Simulation summary

At the DFT-LDA level, trigonal ScGa3Al2N6 (P3m1) shows a calculated minimum direct energy gap of 2.462 eV.

At the DFT (PBEsol) level, Mo2GaC MAX phase (P63/mmc) (-1.6% uniaxial strain along [1-100]) shows an electronic density of states near the Fermi level (within about 0.2 eV) of 0.545 states/eV per atom, a strain energy of 2.132 meV per atom and a uniaxial normal stress (compression negative) of -3.468 GPa.